At the hybrid DFT (HSE06) level, a (10-2)-oriented monoclinic CsLaS2O8 surface (P2_1/c) (top layer O, then O, O and SO, from the bulk band edges) shows an IP of 8.68 eV.
According to r²SCAN+U, the (001) surface of BiMnO(AsO4) (P-1) (ending in half a plane of O over Mn) has a γ_surf of 0.80 J/m².